[r2SCAN] RhIrPt (I4mm, tetragonal): number of electrons in occupied 4d states per Rh atom = 8.1, Rh 4d-band center vs. E_F (occupied states) = -3.25 eV, number of electrons in occupied 5d states per Ir atom = 7.8, Ir 5d-band center vs. E_F (occupied states) = -3.77 eV, number of electrons in occupied 5d states per Pt atom = 8.9, Pt 5d-band center vs. E_F (occupied states) = -3.96 eV
[r2SCAN] Ba₃Ca₁₂Mg (P4/mmm, tetragonal): number of electrons in occupied 5p states per Ba atom = 6.0, Ba 5p-band center vs. E_F (occupied states) = -14.39 eV